## (100) Ag2GeS2Se surface (Cmc21), 5.9 Å film
r2SCAN results
surface formation energy: 0.21 J/m²

## (101) AuPtTi surface (P4/nmm), 9.3 Å film
r2SCAN+rVV10 results
surface formation energy: 2.55 J/m²

## (11-20) CoSnMgF6 surface (P312), 8.0 Å film
CHGNet 0.3.0 (machine-learned potential) results
surface formation energy: 0.26 J/m²

## (11-20) palladium monotelluride surface (R3m), 11.0 Å film
PBEsol results
surface formation energy: 0.56 J/m²

## (100) NaBTiO4 surface (I-4), 7.4 Å film
r2SCAN results
surface formation energy: 1.92 J/m²

## V5Cr4Ni (P4/mmm), (101) surface, 5.7 Å film
PBEsol results
surface formation energy: 3.37 J/m²

## (11-20) Ni2CoIrSc4 surface (R-3m), 11.1 Å film
GAM results
remark: doubtful: it includes the strain energy of another functional's geometry
surface formation energy: 1.67 J/m²

## (10-10) Ga4CuPt2Ba surface (R-3m), 4.9 Å film
r2SCAN results
surface formation energy: 0.85 J/m²